Compound & Symmetry & Case & Functional & Formation energy [eV/atom] & expt. \\
\hline
cubic LaMnGa$_{3}$ & Pm$\bar{3}$m & - & SCAN & -0.48 & - \\
tetragonal Mn$_{4}$OsIr$_{2}$Ga & P4/mmm & - & r2SCAN & -0.36 & - \\
monoclinic CoPd$_{7}$Ga$_{4}$ & Pm & - & r2SCAN & -0.55 & - \\
triclinic NiGe$_{3}$ & P$\bar{1}$ & - & r2SCAN & -0.06 & - \\
orthorhombic ferric titanate & Cmc2$_{1}$ & - & r2SCAN+U & -2.13 & Fe2TiO5 (pseudobrookite, Cmcm): formation enthalpy = -1753.5 kJ/mol, or -2.2717 eV/atom (298 K) \\
orthorhombic Ba$_{2}$NiAlN$_{3}$ & Pbca & - & r2SCAN & -0.88 & - \\
α-tin monoxide & - & - & r2SCAN & -1.36 & formation enthalpy = -285.8 kJ/mol (298 K) \\
half-Heusler TiNiGe & F$\bar{4}$3m & - & r2SCAN & -0.75 & - \\
Sc4B3Bi & Cm & - & r2SCAN & -0.61 & - \\
hexagonal Sc$_{3}$Co$_{3}$SnSi$_{2}$ & P$\bar{6}$2m & - & r2SCAN & -0.56 & - \\
cubic Ba$_{2}$BiFeO$_{6}$ & Fm$\bar{3}$m & - & r2SCAN+U & -2.18 & - \\
trigonal Al$_{7}$Si$_{4}$ & P$\bar{3}$ & non-spin-polarized & r2SCAN & 0.08 & - \\